{"formula": "glassy In₂O₃", "case": "O atom (bonded to 5 In; to 3 In without the defect; 3.09 Å from the defect) at interstitial H (charge -1; as a hydroxyl; nearest metals In at 2.4 Å, In at 2.5 Å, In at 2.7 Å, In at 2.9 Å and In at 2.9 Å)", "xc": "HSE06 on r2SCAN geometries", "remark": "such values missed their lab check; a learned potential made the glass; it may ionize in a larger cell; metals trap two of the electrons, and in HSE06 such forms are almost never as stable as charge +1; includes a lasting rearrangement of the glass", "C_Q(¹⁷O) [MHz]": -1.51}